Calculations on a Ge dopant on an Al site (site 1 of 3) in ordered In₀.₂₅Al₀.₇₅N (P3m1) (1 in 12) with optB86b-vdW (remark: doubtful: it includes the strain energy of another functional's geometry) yield a substitution energy E_sub of 3.7 eV.
Calculations on a Bi dopant on a Te site (site 1 of 2) in SSeTe₄Y₄ (Imm2) (1 in 12) with PBE (remark: doubtful: it includes the strain energy of another functional's geometry) yield a substitution energy E_sub of 2.2 eV.
Calculations on Co substituting for Cr in CuCr2Se4 (I41/amd) (1 in 8) with r2SCAN (remark: doubtful: it includes the strain energy of another functional's geometry) yield a substitution energy E_sub of 1.5 eV.
With PET-MAD-S 1.6 (machine-learned potential), we obtain for a Bi dopant on a Te site in PtSTe (P3m1) (1 in 9) (remark: doubtful: it relaxed to a cell whose proportions differ from the given one's by over 8%) a substitution energy E_sub of -0.1 eV.